First-principles data

| compound | symmetry | functional | maximum local moment m_max [Bohr magnetons] | magnetization [T] | magnitude of the spin polarisation of the Fermi-level density of states [%] | energy of the lowest non-ferromagnetic order relative to the ferromagnetic state [meV per magnetic atom] |
|---|---|---|---|---|---|---|
| Fe3Co2Rh | P-3m1 | r2SCAN+rVV10 | 3.20 | 2.26 | 46 | 157 |